Ta2VN3 (space group P-6), -0.75% (0001) biaxial strain; PBE (remark: doubtful); average DOS within approximately ±0.2 eV of the Fermi level: 0.192 states/eV per atom
Zr3Se (space group P6_322); PBE; average DOS within approximately ±0.2 eV of the Fermi level: 0.688 states/eV per atom
Sr2ZrTiO6 (space group Amm2); PBE; volume per atom: 13.7 Å³/atom
spinel Mg2VO4, in the ferromagnetic phase; LAK (remark: doubtful: it includes the strain energy of another functional's geometry); formation enthalpy: -2.90 eV/atom
α-GeTe (space group R3m), +0.8% (11-20) biaxial strain; HSE03; calculated E_g: 0.51 eV [measured: unstrained GeTe (R3m): optical gap = 0.8 eV (crystalline, approximate absorption edge, probably Burstein-shifted above the true gap)]
Sr2RuSnO6 (space group C2/m); SevenNet-l3i5 (machine-learned potential); lowest zone-centre optic mode frequency (negative when imaginary): 77.31 cm^-1
Co3PdCu2 (space group P3m1); PBEsol; average DOS within approximately ±0.2 eV of the Fermi level: 0.778 states/eV per atom; spin polarization near E_F: -57.00 %; maximum site-projected spin moment: 1.829 Bohr magnetons
Pb3GeO4 (space group Cm); LDA (remark: doubtful: it includes the strain energy of another functional's geometry); formation enthalpy: -1.27 eV/atom
WMoSe2Te2 (space group P3m1), at 1 GPa; LDA; calculated E_g: 0.53 eV
monoclinic Nb6C5 (space group C2/m), +2.4% biaxial strain in (001), no Poisson relaxation; optB88-vdW; calculated E_g: 0.00 eV [measured: unstrained Nb6C5 (phase not stated): band gap = 0 eV (a metal, no gap)]
WSSe, nanosheet; HSE06@PBE (remark: doubtful); valence band maximum below the vacuum level: 5.99 eV
Mg2SiO4 (space group P-3m1), starting from the P-3m1 structure; r²SCAN; formation enthalpy: -3.06 eV/atom [measured: Mg2SiO4 (forsterite, Pnma): formation enthalpy = -2175.7 kJ/mol (298 K)]